Calculated properties

| Compound | System | Theory | Remark | Total electron-impact ionization cross section at 10 eV [Å²] | Total electron-impact ionization cross section at 12 eV [Å²] | Total electron-impact ionization cross section at 15 eV [Å²] | Total electron-impact ionization cross section at 20 eV [Å²] | Total electron-impact ionization cross section at 30 eV [Å²] | Total electron-impact ionization cross section at 50 eV [Å²] |
|---|---|---|---|---|---|---|---|---|---|
| gaseous CH2I2 | name: diiodomethane | binary-encounter-Bethe (BEB) theory on G0W0 levels//ωB97X-D3(BJ) | not checked against measurements | 0.135 | 1.72 | 4.17 | 7.57 | 11.6 | 13.8 |